DFT results

## RhV$_2$Se$_4$ (space group C2/m, No. 12)
time-dependent r²SCAN results
energy of the dominant peak in the electron energy-loss spectrum from time-dependent DFT: 21.6 eV

## YMn2Si2 (space group I4/mmm)
time-dependent r²SCAN results
energy of the dominant peak in the electron energy-loss spectrum from time-dependent DFT: 18.4 eV